Q: What does DFT-r2SCAN give for an O–Si defect pair (O_i–Si_Hf) in ferroelectric orthorhombic HfO2 (charge +2, at a 3-fold site of O, C1 symmetry, atom: the defect's O with the shorter distance to its nearest O, with 1 O, 1 Si and 1 Hf as neighbours)?
A: The largest eigenvalue of the on-site force-constant matrix (all other atoms held fixed) is 33.8 eV/Å², the second-largest eigenvalue of the single-atom Hessian (all other atoms frozen) is 18.6 eV/Å² and the on-site force constant along the softest direction (all other atoms fixed) is 5.60 eV/Å².

Q: What does DFT-r2SCAN give for an O atom (bonded to 2 In and 1 Ga at 1.89 to 2.11 Å) in a-InGaO (In:Ga = 3:1) (quenched sample no. 8, free of defects) (remark: such values missed their lab check; a learned potential made the glass)?
A: The ¹⁷O QCC (C_Q) is 4.24 MHz and the quadrupolar asymmetry is 0.06.

Task: estimate the DFT-r2SCAN result for Al substituting for Hf near the a-HfO2/a-Al2O3 interface (within a-HfO2, 5.5 Å beyond interface 2, first shell of 6 O) (remark: one site in one model; a metastable level in HSE06; the glass itself may hold the carrier; the same calculation in HSE06 missed its lab check).
Answer: Fermi level above the amorphous HfO2 VBM at which charge states 0 and -1 have equal formation energy 0.20 eV

Task: estimate the DD-PBE0 on HSE06 geometries result for F on O's site next to a vacancy of O in ZrSiO4 (space group I41/amd) (charge -2, spin 1/2, about Cs symmetry, nucleus: Si with 2 O at 1.73 Å and 1 Zr at 2.52 Å, 2.52 Å from the atom with the most spin) (remark: the isotropic part lacks core polarization).
Answer: ²⁹Si isotropic hyperfine coupling constant 82.3 MHz and anisotropic HF interaction constant b for ²⁹Si (defined by A∥ = a + 2b) -13.6 MHz